Computed values

Crystal & Case & Theory & Remark & E$_{B}$(Ga 2p3/2) (adsorbate-free surface E$_{vac}$ = 0, calibrated to one experimental line) [eV] \\
\hline
clean GaAs(110) slab & surface Ga atom (bonded to 3 As, and to O of the adsorbate; 0.3 Å below the adsorbate-free surface's top heavy atom) beside intact adsorbed AlMe2(OiPr), adsorption density 0.74 nm⁻² & HSE06 ΔSCF on r2SCAN+rVV10 geometries & its lab check passed, but had no case like this; its calibration, in a metal, may not carry over & 1121.88 \\